Simulation summary

According to r²SCAN on r²SCAN+rVV10 geometries, a C atom (in C4H9S; bonded to 3 H and C) of reacted BuSH (split into C4H9S (on Ru) and H (on Ru)) on bare Ru(0001) (coverage 0.99 per nm²) (remark: other products may be lower) has a Bader atomic charge q(C) in the electronic ground state of 0.00 e, a Bader charge on core-ionised C, counting the hole's positive charge of -1.13 e and an increase in the adsorbate's Bader electron population with the core hole (an overestimate of the charge transfer) of 0.38.